Calculated properties

1. SnPb (R-3m), uniaxial strain ∥ [1-100]: -1%: DFT-PBEsol volume per atom 38.0 Å3/atom
2. AuMnHf2 (P4/mmm), lattice fixed to that of Hf2MoAu: DFT-r2SCAN (remark: doubtful; without LO-TO splitting) highest Γ-point phonon frequency 211 cm^-1
3. ordered ZnSe0.2Te0.8 (I-4m2): DFT-PBEsol lowest zone-center optical phonon frequency (negative if imaginary) 42.52 cm^-1
4. GaHfSb (P4/nmm): DFT-r2SCAN volume per atom 21.2 Å3/atom
5. ordered Cs0.75Rb1.25Se (Pm): PET-OMAD-S (machine-learned potential) bulk elastic modulus 13 GPa
6. Co2RhNb (P4/mmm): DFT-PBEsol Debye temperature from elastic constants 539.3 K
7. TiCu3 (Fm-3m): WC density of states within about 0.2 eV of the Fermi energy 0.717 states/eV per atom, average band velocity magnitude at E_F 3.329 10⁵ m/s, Voigt–Reuss–Hill shear modulus 55.22 GPa, E_VRH 149.4 GPa, C11 290.1 GPa, C12 50.82 GPa
8. AuPdTi6 (Pm-3): DFT-PBEsol ΔH_f -0.39 eV/atom
9. PbSe2 (Pa-3): GLLB-SC theoretical band gap 1.05 eV
10. SnAlMg6 (Amm2): DFT-PBEsol dimensionless electron–phonon coupling λ_el-ph 0.427, electron mean free path (EMFP) at 300 K 10.98 nm
11. B3As2Sb (I-4m2), (001) biaxial strain, ε = -2%: OFR2 volume per atom 14.7 Å3/atom
12. MoW4Nb (C2/m), uniaxial strain ∥ [010]: +3%: DFT-HSE06 density of states within about 0.2 eV of the Fermi energy 0.282 states/eV per atom, energy relative to the unstrained structure 14.83 meV per atom, uniaxial tensile stress (negative in compression) 9.593 GPa
13. ordered AgTa0.5Nb2.5O8 (P1): r2SCAN+D3(BJ) harmonic mean of the directional hole effective masses 2.167 m_0
14. LaLiNI (R3m): r2SCAN0 theoretical direct band gap 4.064 eV
15. KC2S2 (I4/mmm): DFT (LDA) volume per atom 21.4 Å3/atom
16. RhAuO2 (P63/mmc): N12 Debye temperature from elastic constants 320.4 K
17. wurtzite GaN (P63mc), +1.2% uniaxial strain along [1-100]: PET-OMat-S (machine-learned potential) energy relative to the unstrained structure 1.581 meV per atom, uniaxial tensile stress (negative in compression) 3.607 GPa
18. Al5NiY3 (P-62m): DFT-PBEsol (remark: without LO-TO splitting) highest Γ-point phonon frequency 327 cm^-1
19. PdPtCa2 (Fm-3m): DFT-HSE06 volume per atom 21.5 Å3/atom
20. In2Cu2B (Immm): PET-MAD-S 1.6 (machine-learned potential) bulk elastic modulus 84 GPa
21. Au8PtNi (P4/m): MS-B86bl (remark: doubtful: the average over energy may be far from the value at the Fermi level itself, and can even change the other way) density of states within about 0.4 eV of the Fermi energy 0.600 states/eV per atom
22. ordered In0.75Ga0.25 (Pm-3m): TM (remark: doubtful: the k-mesh, or the interpolation on it, may be too coarse) density of states within about 0.2 eV of the Fermi energy 0.503 states/eV per atom, average band velocity magnitude at E_F 11.56 10⁵ m/s
23. Au2LaSi2 (I4/mmm): RPA@r2SCAN ΔH_f -0.61 eV/atom
24. SnPb4S3Se2 (Imm2), (100) biaxial strain, ε = -3%: DFT-PBEsol lowest zone-center optical phonon frequency (negative if imaginary) -39.35 cm^-1